Calculated properties

Ta2WMoP4 [Pmm2], uniaxial strain ε = -0.5% along [100] by PBEsol => mean density of states in a window of roughly ±0.2 eV centred on E_F 0.427 states/eV per atom, energy difference ΔE with respect to the unstrained lattice 0.289 meV/atom, uniaxial stress (+ tensile, − compressive) -1.229 GPa
RePdAs [P31m], at the lattice parameters of MnPdAs by RPBE => mean density of states in a window of roughly ±0.2 eV centred on E_F 0.909 states/eV per atom
MoSnS4 [Cmmm], at 2 GPa by PBEsol => mean density of states in a window of roughly ±0.2 eV centred on E_F 0.498 states/eV per atom
Li3SbTe4 [Pm-3m] by revPBE (remark: doubtful) => mean density of states in a window of roughly ±0.2 eV centred on E_F 0.581 states/eV per atom
CuO [P4_2/mmc], uniaxial strain ε = +2% along [100] by PBEsol => mean density of states in a window of roughly ±0.2 eV centred on E_F 0.538 states/eV per atom, mean carrier speed at the Fermi energy 3.063 10⁵ m/s, energy difference ΔE with respect to the unstrained lattice 1.768 meV/atom, uniaxial stress (+ tensile, − compressive) 3.043 GPa
GePbCSn [P3m1] by LDA+SOC => mean density of states in a window of roughly ±0.2 eV centred on E_F 0.287 states/eV per atom
B4N3As [Pmm2], at the lattice parameters of B4N3P by PBE+D3(BJ) => mean density of states in a window of roughly ±0.2 eV centred on E_F 0.057 states/eV per atom
HfIn [Pm-3m] by PBE => mean density of states in a window of roughly ±0.2 eV centred on E_F 1.232 states/eV per atom, mean carrier speed at the Fermi energy 3.829 10⁵ m/s
ZrNbMo2N4 [P2/m] by PBE => mean density of states in a window of roughly ±0.2 eV centred on E_F 0.322 states/eV per atom
Ir7Pt [Cmmm], biaxially strained by +2.4% in the (010) plane, cell otherwise fixed by r2SCAN => mean density of states in a window of roughly ±0.2 eV centred on E_F 1.074 states/eV per atom, energy difference ΔE with respect to the unstrained lattice 39.97 meV/atom, average of the two in-plane principal stresses (tension taken as positive) 17.36 GPa
Al4Te3 [R-3m] by LDA => mean density of states in a window of roughly ±0.2 eV centred on E_F 0.371 states/eV per atom
WMoN2 [P3m1], at a pressure of 6 GPa by revPBE => mean density of states in a window of roughly ±0.2 eV centred on E_F 0.348 states/eV per atom
LiCuInS3 [Imm2], at a pressure of 3 GPa by PBEsol => mean density of states in a window of roughly ±0.2 eV centred on E_F 0.353 states/eV per atom
Ti2CoCu [P4/mmm], uniaxial strain ε = -1% along [100] by PBEsol => mean density of states in a window of roughly ±0.2 eV centred on E_F 1.139 states/eV per atom, mean carrier speed at the Fermi energy 2.796 10⁵ m/s, energy difference ΔE with respect to the unstrained lattice 0.614 meV/atom, uniaxial stress (+ tensile, − compressive) -1.242 GPa
δ2-MoN, under +4.5% shear between [1-100] and [11-20] by PBEsol => mean density of states in a window of roughly ±0.2 eV centred on E_F 0.480 states/eV per atom, mean carrier speed at the Fermi energy 6.886 10⁵ m/s, energy difference ΔE with respect to the unstrained lattice 12.99 meV/atom, stress in shear 9.454 GPa
Ti2SSe3 [P3m1] by LDA (remark: doubtful) => mean density of states in a window of roughly ±0.2 eV centred on E_F 0.329 states/eV per atom
MnFePt6 [Fm-3m] by r2SCAN (remark: not the ground state) => mean density of states in a window of roughly ±0.2 eV centred on E_F 0.682 states/eV per atom, largest atomic spin magnetic moment 4.009 μ_B
TaNiGa2 [I4/mmm] by PBEsol => mean density of states in a window of roughly ±0.2 eV centred on E_F 1.158 states/eV per atom, mean carrier speed at the Fermi energy 2.256 10⁵ m/s
Na6CS [P-6m2] by PBE => mean density of states in a window of roughly ±0.2 eV centred on E_F 0.223 states/eV per atom
MoSiC2 [P6_3mc], (10-10) plane strained biaxially by +2% by PBEsol => mean density of states in a window of roughly ±0.2 eV centred on E_F 0.376 states/eV per atom, energy difference ΔE with respect to the unstrained lattice 12.50 meV/atom, average of the two in-plane principal stresses (tension taken as positive) 8.541 GPa
bcc Ta by r2SCAN => mean density of states in a window of roughly ±0.2 eV centred on E_F 1.268 states/eV per atom, mean carrier speed at the Fermi energy 6.106 10⁵ m/s
AlCu [P4/mmm], on the lattice of CuNi by WC => mean density of states in a window of roughly ±0.2 eV centred on E_F 0.307 states/eV per atom
ScGe2InTe5 [P3m1], at a pressure of 4 GPa by rSCAN => mean density of states in a window of roughly ±0.2 eV centred on E_F 0.371 states/eV per atom
Ca2SnPBr3 [P4/mmm], ε = +1.5% along [100], all other strain components zero by LDA => mean density of states in a window of roughly ±0.2 eV centred on E_F 0.131 states/eV per atom
Ta3W5 [Pmmm] by MS2 => mean density of states in a window of roughly ±0.2 eV centred on E_F 0.487 states/eV per atom
WMo2SnTe8, two-dimensional (2D) nanosheet, in-plane uniaxial ε = +1.5%, ⊥ shortest lattice translation by rev-vdW-DF2 => mean density of states in a window of roughly ±0.2 eV centred on E_F 0.494 states/eV per atom
CoMnO3 [R-3] by AM05 => mean density of states in a window of roughly ±0.2 eV centred on E_F 0.579 states/eV per atom, largest atomic spin magnetic moment 2.458 μ_B
NbWTe4 [P-6m2], (0001) plane strained biaxially by +2% by optB88-vdW => mean density of states in a window of roughly ±0.2 eV centred on E_F 0.548 states/eV per atom
YNbSe2Te2 [P-6m2] by r2SCAN => mean density of states in a window of roughly ±0.2 eV centred on E_F 0.890 states/eV per atom
LiOsCa2O6 [Fm-3m], at a pressure of 12 GPa by PBE => mean density of states in a window of roughly ±0.2 eV centred on E_F 0.374 states/eV per atom
rocksalt ScN [Fm-3m], uniaxial strain ε = +0.5% along [001] by TPSS => mean density of states in a window of roughly ±0.2 eV centred on E_F 0.018 states/eV per atom
VTiC2 [P-6m2] by r2SCAN => mean density of states in a window of roughly ±0.2 eV centred on E_F 0.474 states/eV per atom, mean carrier speed at the Fermi energy 4.309 10⁵ m/s